First-principles data

Formula	Case	Theory	Remark	(+/-) thermodynamic transition level below the conduction band edge [eV]
single F-for-O substitution in an amorphous InGaZnO4 model obtained by cooling at 270 K ps⁻¹	O site, original bond lengths 1.80 Å (Ga), 2.16 Å (In), 2.17 Å (In)	DD-PBE0	a learned potential made the glass; not checked against measurements; one site in one model; one of its charges may have a lower form; includes a lasting rearrangement of the glass	-0.06